Simulation summary

compound, space group, case, functional, remark, result
"parallel CdI2-type CaCl2 bilayer, AbC AbC stacking (sites lettered from the bottom, anions in capitals)", -, "stacking sequence read from the bottom up, capital letters denote anions", DFT-LDA, not checked against measurements, interlayer spacing d (between the facing atomic planes) 2.805 Å; rigid-layer shear mode frequency 21.0 cm-1; interlayer breathing frequency ω_LB in the rigid-layer model 41.4 cm-1
MoOI3(ads) → MoOI2(ads) + I(ads) on Si-terminated Mo5Si3(110), -, -, harmonic transition-state theory on r2SCAN+rVV10//rev-vdW-DF2, "the same calculation in rev-vdW-DF2 missed its lab check on barriers; the barrier may be too low, as DFT didn't follow the whole path", "200 °C forward rate constant, log10(k/s⁻¹) 9.7; 300 °C forward rate constant, log10(k/s⁻¹) 10.2; 400 °C forward rate constant, log10(k/s⁻¹) 10.6; common logarithm of the rate constant of the back reaction in s⁻¹ per site, at 300 °C and unit coverages 0.6"
bare Ta(110) facet, -, "reaction WCl4* → WCl3* + Cl* (further dissociation; following WCl5 → WCl4* + Cl*; the grafted W is bonded to four Ta of the surface), 1.23 nm² slab cell", r2SCAN+rVV10, not checked against measurements; other bonds change too; the starting surface has a lower form, reverse barrier 1.68 eV
monoclinic HfO2, "P2_1/c, monoclinic", "niobium-fluorine pair (Nb_Hf–F_O), most favourable atomic arrangement for each defect charge", HSE06 hybrid DFT, the supercell may bias an open shell's anisotropy; not checked against measurements, "dE_f/dε_∥ ((001) biaxial strain, tension positive, charge state +1, E_F = E_VBM) 38 meV/%; dE_f/dε (uniaxial stress ∥ [100], tensile ε > 0, q = +1, E_F = E_VBM) 28 meV/%"
ferroelectric o-phase (Pca21) Hf0.5Zr0.5O2 (001) layer between two grounded N-terminated NbN (111) contacts, -, "abrupt monodomain MFM stack, ordered alloy of 8 cation layers, rs-NbN strained to the ferroelectric's lattice, P with respect to cubic fluorite", TASK on r2SCAN+rVV10 geometries, not checked against measurements; an electrode reconstructed, out-of-plane electric field in the film (negative when opposite to the polarization) 11.0 MV/cm
"amorphous mixed oxide of indium, gallium and zinc in the atomic proportions 1:2:1", -, "O atom (bonded to 1 In and 2 Ga; 2.91 Å from the defect) at an O vacancy (charge +2; the missing O was bonded to 2 Ga and 2 Zn; nearest metals Ga at 2.1 Å, Zn at 2.2 Å, Zn at 2.5 Å, Ga at 2.6 Å and Ga at 3.4 Å)", HSE06 on r2SCAN geometries, such values missed their lab check; a learned potential made the glass, ¹⁷O quadrupole coupling C_Q (eQV_zz/h) 5.15 MHz
Ru, P63/mmc, "Si-O pair (Si on Ru's site and interstitial O), 96-site supercell, 1.67 Å apart, sharing no host neighbours, O beside 3 Ru", RPBE on rescaled r2SCAN geometries, not checked against measurements, binding energy (positive for attraction) 1.253 eV
"hydroxylated α-Al2O3(0001), with 15.3 bridging OH per nm²", -, "band of the bend of OH bonded to two Al (the highest in wavenumber of 4 such; one mode per cell) at the reacting site after the step O-H* + MoCl5 → O-MoCl4* + HCl, 1.4 nm² cell", r2SCAN+rVV10, not checked against measurements; the product may have lower forms, IR intensity per cell with the field normal to the surface 0.8 km/mol
TaN, "P-6m2, hexagonal", Be_i migration, r2SCAN meta-GGA, -, "Q_Bader(Be), lowest-energy state 1.06 e; μ(Be) in the lowest-energy state 0 Bohr magnetons; relaxation volume in the lowest-energy state 6.0 Å3; d_min(Be-N) in the lowest-energy configuration 1.68 Å"
β-Si3N4(0001) with 6.0 NH2 and 6.0 NH per nm², -, "reaction N-H* + Sb(NMe2)3 → N-Sb(NMe2)2* + HNMe2 (first ligand exchange), 1.50 nm² cell", transition-state theory on r2SCAN+rVV10, this method missed its lab check on barriers, "lg(k/s⁻¹), adsorbed state → TS, at 100 °C 1.7; lg(k/s⁻¹), adsorbed state → TS, at 200 °C 3.9; lg(k/s⁻¹), adsorbed state → TS, at 300 °C 5.4; lg(k/s⁻¹), adsorbed state → TS, at 400 °C 6.4"
bare monoclinic ZrO2(-111), -, "surface Zr atom (bonded to 6 O, and to I of the adsorbate; 1.2 Å below the adsorbate-free surface's top heavy atom; one of 2 alike) beside intact adsorbed SiH2I2, coverage 0.75 per nm²", HSE06 ΔSCF on r2SCAN+rVV10 geometries, "its lab check passed, but had no case like this; partly dissociated, with a bond stretched by over 18%; its calibration, in a metal, may not carry over; at best metastable, as a reacted form is lower; less sure for a transition metal in a compound", "Zr 3d5/2 binding energy (referenced to the vacuum level of the adsorbate-free surface, calibrated to one measured line) 186.86 eV"
Au-atom interstitial in amorphous SiCN:H film material with hydrogen concentration of 39 at.%, -, "q = 0, ensemble mean over amorphous models, lowest-energy site in each", r2SCAN meta-GGA, this method missed its lab check; the glass is a bond-switching model; charge or spin leaves the guest in some cells, separation of the gold atom from its closest neighbor 1.74 Å
"indium gallium oxide (amorphous, 3 In per 1 Ga)", -, "O atom (bonded to 2 In and 1 Ga; to 3 In and 1 Ga without the defect; 3.39 Å from the defect) at interstitial H (charge +1; as a hydroxyl; nearest metals Ga at 2.4 Å, In at 2.6 Å, In at 2.7 Å, In at 2.8 Å and In at 3.1 Å)", r2SCAN meta-GGA, "not checked against measurements; a learned potential made the glass; without the cell's charged background, about 0.2 eV higher per unit of positive charge; with the core hole its sign may differ", initial-state contribution to the O 1s binding energy shift from the average over O atoms in the defect-free film 0.64 eV; initial-state oxygen 1s core-electron binding energy minus that of the same atom without the defect 0.25 eV
MgZnO2, "Pmc2_1, orthorhombic", "interstitial gold atom, ordered structure, atoms exchanged with the bulk elements", HSE06 hybrid DFT, a lower state may be missing; not checked against measurements, ground-state defect charge for E_F − E_V = E_g/2 1 e; E_form at the VBM (q = +2) 1.70 eV
α-cristobalite SiO2(101) with a single-silanol density of 4.9 nm⁻², -, "band of the bend of OH bonded to Hf and Si (one mode per cell) at the reacting site after the step O-HfCl3* + H2O2 → O-HfCl2(OOH)* + HCl (earlier: HfCl4 binds at O-H and loses Cl as HCl), lateral cell size 1.6 nm²", rev-vdW-DF2, not checked against measurements; the product may have lower forms, IR intensity per cell with the field normal to the surface 95 km/mol
amorphous phase of HfSiO4, -, "reaction Hf-O + CH3OH → Hf-OCH3 + H-O of one molecule with one Hf-O bond, cleavage of one 1.98 Å bond chosen for a low-lying transition state, between an attacked Hf bonded to 6 O and a leaving O bonded to 1 Si and 1 Hf with a bond angle of 142°", PBE0-D3(BJ) on r2SCAN+rVV10 geometries, a learned potential made the glass; the attacked bond doesn't fully break, theoretical E_g(Γ) of the product cell 6.82 eV
Ir in place of one Ti atom 5.1 Å below the Si/Ti-terminated Ti5Si3(0001) surface, -, -, BEEF-vdW on rescaled rev-vdW-DF2 geometries, the same calculation in rev-vdW-DF2 missed its lab check on pure metals, formation energy of substitutional Ir on the Ti site (referenced to the elemental solids) 0.36 eV
elementary step Rh(acac)(CO)2* → Rh(CH3C(O)CHC(CH2)O)(CO)2* + H* on B-precovered Rh(211) (11.2 B/nm²), -, "1.78 nm² cell, acac: acetylacetonate", harmonic transition-state theory on optB88-vdW//rev-vdW-DF2, "the same calculation in rev-vdW-DF2 missed its lab check on clean surfaces' barriers; may be too fast, as any rise to the separated fragments isn't counted", base-10 logarithm of the reactive sticking coefficient at 300 °C 0.0
unsupported 6-cation-layer (100) slab cleaved from ferroelectric o-Hf0.5Zr0.5O2 (Pca21), -, "P along c, Hf/Zr alternating planes, 1×2, bare, 2×Sm_Hf and 1×V_O per 51 Å² cell, dopants in cation layer 2 from the undoped film's lower-vacuum-level face", r2SCAN+rVV10, not checked against measurements; the k-mesh can miss a band edge; 4f levels left out, "ionisation energy at the face with the higher vacuum level before doping 7.59 eV; surface ionization energy, face with the lower undoped-film vacuum level 6.86 eV; EA of the face with the higher vacuum level before doping 3.97 eV; χ at the face whose vacuum level was lower before doping 3.24 eV; theoretical energy band gap (counting any surface states) 3.62 eV"
zinc-blende InP, F-43m, "Cd on In's site, charge -1, atom: P with 3 In at 2.53 Å and 1 Cd at 2.55 Å, 2.5 Å from the defect", r2SCAN meta-GGA, -, ground-state Bader charge of P -0.81 e; Bader charge difference Δq of P (defective minus pristine crystal) 0.01 e
AbA BcB-stacked Janus bilayer MoSSe (Se-Mo-S/S-Mo-Se), -, "biaxial strain ε = +4%, site order: bottom to top, uppercase = anion", r2SCAN+rVV10, not checked against measurements, "valence band maximum at the Γ point with respect to the top-surface vacuum level -4.773 eV; fraction of the VBM probability density in layer 1 from the bottom 46 %; fraction of the VBM probability density in layer 2 from the bottom 54 %; E_CBM(K) − E_vac (top side) -4.521 eV; layer-resolved CBM weight (layer 1, numbered bottom to top) 100 %; layer-resolved CBM weight (layer 2, numbered bottom to top) 0.00 %"
amorphous phase of LaAlO3, -, "reaction Al-O + H2S → Al-SH + H-O of one molecule with one Al-O bond, one reaction site chosen for a low transition state: 1.73 Å bond, attacked Al 4-fold coordinated by O, leaving O linked to 2 Al and 1 La, making angles of 114° and 138° with the bond", transition-state theory on r2SCAN+rVV10, not checked against measurements; a learned potential made the glass; other bonds change too; may be several orders of magnitude too high; the search is unsure in glasses with a metal; the attacked bond doesn't fully break; no tunnelling or back reaction, "log₁₀ k (k in s⁻¹, from the reactant complex, 25 °C) 12.1"
Zr-O bond breaking by OH⁻(aq) in ZrO2 modeled as a ZrF3-OZr(OH)3 cluster, -, "hydrolysis reaction, 3 additional explicit waters, etchant concentration 1 mol/L", LC-ωPBE-D3(BJ)/SMD//B3LYP-D4, "this method missed its lab check; the metal has fewer neighbors than in many solids, so may react far more easily than its film; the metal may hold too few waters; ωB97M-V's barriers on metals are below measured ones; forms with a further bridge, which can be much lower, were left out", activation free energy at 25 °C (largest rise from the reactants or any earlier minimum) 64.5 kJ/mol; log10 of the per-bond transition state theory rate in s⁻¹ at 25 °C in 1 M etchant 1.5
ScAl, Pm-3m, Si on Sc's site, PBEsol on r2SCAN geometries, not checked against measurements; may not be converged with the cell's size, solution energy of Si relative to bulk Si and bulk Sc 1.33 eV